Calculated properties

## orthorhombic ZnGa₂SnN₄ (space group Pmm2, no. 25), Nᵢ×, supercell size: 32 atoms
r2SCAN results
total magnetization of the cell: 1.031 Bohr magnetons
maximum spin magnetic moment on a single atom: 0.237 Bohr magnetons

## CuCNS (space group P63mc), Ta substituting for Cu, 1 in 8
PBEsol results
remark: doubtful: the moment doesn't fit the electron count, so bands are partly filled on this k-mesh
total magnetization of the cell: 1.556 Bohr magnetons
maximum spin magnetic moment on a single atom: 0.332 Bohr magnetons

## Na4BeAlSi4O12Cl (space group I-4), neutral Si interstitial, 46-atom cell
r2SCAN+D3(BJ) results
total magnetization of the cell: 2 Bohr magnetons
maximum spin magnetic moment on a single atom: 0.418 Bohr magnetons

## monoclinic HfGe₂Si₃N₈ (space group C2/m, no. 12), In(Si) (6-fold site), 1 of 6 replaced
r2SCAN results
remark: doubtful
total magnetization of the cell: 0.120 Bohr magnetons
maximum spin magnetic moment on a single atom: 0.010 Bohr magnetons

## tetragonal FeIn₂Se₄ (space group I-4, no. 82), Cu(Fe), 1 of 5 replaced
r2SCAN results
total magnetization of the cell: 17 Bohr magnetons
maximum spin magnetic moment on a single atom: 3.532 Bohr magnetons

## triclinic CrVP₂O₈F₂ (space group P-1, no. 2), Cr(P)×, supercell size: 28 atoms
r2SCAN+rVV10 results
total magnetization of the cell: 7 Bohr magnetons
maximum spin magnetic moment on a single atom: 2.455 Bohr magnetons

## L12 TiCo3 (space group Pm-3m), W substituting for Ti, 1 in 8
PBEsol results
remark: doubtful
total magnetization of the cell: 0.001 Bohr magnetons
DOS spin polarization near EF: -4.64 %

## orthorhombic Cu₂ZnSiSe₄ (space group Pmn2₁, no. 31), Bi(Si), 1 of 4 replaced
AK13 results
total magnetization of the cell: 0.928 Bohr magnetons
maximum spin magnetic moment on a single atom: 0.112 Bohr magnetons

## rhombohedral Mg₅Zn₃O₈ (space group R-3m, no. 166), Cu(Mg) (site 2 of 3), dopant: Cu, 20%
optB88-vdW results
total magnetization of the cell: 1 Bohr magnetons
maximum spin magnetic moment on a single atom: 0.560 Bohr magnetons

## AgZn2AlO4 (space group I-42m), N substituting for O, 1 in 20
PBEsol results
total magnetization of the cell: 1 Bohr magnetons
maximum spin magnetic moment on a single atom: 0.278 Bohr magnetons

## In2Ga4P5Sb (space group Cm), neutral In vacancy (next to 4 P), 36-atom cell
PBEsol results
remark: doubtful
total magnetization of the cell: 0.437 Bohr magnetons
maximum spin magnetic moment on a single atom: 0.058 Bohr magnetons

## GaAlAs2 (space group P3m1), neutral Al vacancy (site 2 of 3), 48-atom cell
PBEsol results
remark: doubtful: the moment doesn't fit the electron count, so bands are partly filled on this k-mesh
total magnetization of the cell: 0.575 Bohr magnetons
maximum spin magnetic moment on a single atom: 0.101 Bohr magnetons

## rhombohedral Sr₄IrO₆ (space group R-3c, no. 167), P(O), 1 of 24 replaced
r2SCAN results
total magnetization of the cell: 3 Bohr magnetons
maximum spin magnetic moment on a single atom: 0.512 Bohr magnetons

## wolframite InTaO₄ (space group P2/c, no. 13), Nb(In), 1 of 4 replaced
PBEsol results
total magnetization of the cell: 1.968 Bohr magnetons
maximum spin magnetic moment on a single atom: 1.083 Bohr magnetons

## tetragonal CdIn₂O₄ (space group I4₁/amd, no. 141), Pt(In), 1 of 8 replaced
r2SCAN+D3(BJ)-ATM results
remark: doubtful
total magnetization of the cell: 0.222 Bohr magnetons
maximum spin magnetic moment on a single atom: 0.093 Bohr magnetons

## trigonal InAl₅Sb₆ (space group P3m1, no. 156), Ge(In), 1 of 4 replaced
r2SCAN+rVV10 results
remark: doubtful: the moment doesn't fit the electron count, so bands are partly filled on this k-mesh
total magnetization of the cell: 0.558 Bohr magnetons
maximum spin magnetic moment on a single atom: 0.070 Bohr magnetons

## LiMnO2 (space group Fddd), Cd substituting for Li, 1 in 8
TM results
total magnetization of the cell: 0.999 Bohr magnetons
maximum spin magnetic moment on a single atom: 4.347 Bohr magnetons

## K2UO4 (space group I4/mmm), V substituting for U, 1 in 5
PBEsol results
total magnetization of the cell: 1 Bohr magnetons
maximum spin magnetic moment on a single atom: 0.104 Bohr magnetons

## monoclinic NaZr₂VF₁₁ (space group C2/m, no. 12), Cl(F) (site 4 of 5), 1 of 22 replaced
LDA results
total magnetization of the cell: 6 Bohr magnetons
maximum spin magnetic moment on a single atom: 2.623 Bohr magnetons

## orthorhombic ScCuHfSe₄ (space group Imma, no. 74), Co(Cu), 1 of 4 replaced
SCAN+rVV10 results
remark: doubtful: the moment doesn't fit the electron count, so bands are partly filled on this k-mesh
total magnetization of the cell: 2.112 Bohr magnetons
maximum spin magnetic moment on a single atom: 1.983 Bohr magnetons

## hexagonal CeSeH (space group P6₃/mmc, no. 194), Te(Se), 1 of 8 replaced
PBEsol+SOC results
total magnetization of the cell: 7.45 Bohr magnetons
maximum spin magnetic moment on a single atom: 0.846 Bohr magnetons
largest absolute orbital contribution to an atom's magnetic moment: 0.812 Bohr magnetons

## orthorhombic WMoSSe₃ (space group Pmm2, no. 25), Cl(S), 1 of 8 replaced
mBEEF results
total magnetization of the cell: 1.001 Bohr magnetons
maximum spin magnetic moment on a single atom: 0.511 Bohr magnetons

## tetragonal Y₂MnS₄ (space group I4₁/amd, no. 141), In(Y), 1 of 8 replaced
BLYP results
total magnetization of the cell: 20 Bohr magnetons
maximum spin magnetic moment on a single atom: 4.258 Bohr magnetons

## 4H-ZnS (space group P63mc), Sb substituting for S (site 2 of 2), 1 in 16
r2SCAN results
remark: doubtful: the moment doesn't fit the electron count, so bands are partly filled on this k-mesh
total magnetization of the cell: 0.778 Bohr magnetons
maximum spin magnetic moment on a single atom: 0.207 Bohr magnetons

## monoclinic Ca₆SeTe₅ (space group C2/m, no. 12), Bi(Te) (site 1 of 3), 1 of 20 replaced
HSE06 results
total magnetization of the cell: 1 Bohr magnetons
maximum spin magnetic moment on a single atom: 0.331 Bohr magnetons

## triclinic HfSnS₃Se (space group P-1, no. 2), As(S) (site 1 of 3), 1 of 12 replaced
r2SCAN+D3(BJ) results
total magnetization of the cell: 0.979 Bohr magnetons
maximum spin magnetic moment on a single atom: 0.349 Bohr magnetons

## 2H delafossite YCuO₂, Br(O), 1 of 16 replaced
r2SCAN+rVV10 results
total magnetization of the cell: 1 Bohr magnetons
maximum spin magnetic moment on a single atom: 0.174 Bohr magnetons

## zinc-blende InSb (space group F-43m), W substituting for In, 1 in 16
LDA results
remark: doubtful: the moment doesn't fit the electron count, so bands are partly filled on this k-mesh
total magnetization of the cell: 1.24 Bohr magnetons
maximum spin magnetic moment on a single atom: 0.834 Bohr magnetons

## huntite-type ErAl₃B₄O₁₂, V(B)× (site 1 of 2), supercell size: 40 atoms
PBEsol results
total magnetization of the cell: 9 Bohr magnetons
maximum spin magnetic moment on a single atom: 2.880 Bohr magnetons

## rhombohedral Ba₂LaRuO₆ (space group R-3, no. 148), Cl(O), 1 of 18 replaced
optB88-vdW results
remark: not the ground state
total magnetization of the cell: 8 Bohr magnetons
maximum spin magnetic moment on a single atom: 1.799 Bohr magnetons

## NbVO5 (space group Pnma), Mg substituting for V, 1 in 4
LDA results
total magnetization of the cell: 3.001 Bohr magnetons
maximum spin magnetic moment on a single atom: 0.765 Bohr magnetons

## Mo7CrN8 (space group P3m1), In substituting for Mo (site 3 of 3), 1 in 14
HSE12 results
total magnetization of the cell: 3.477 Bohr magnetons
maximum spin magnetic moment on a single atom: 2.524 Bohr magnetons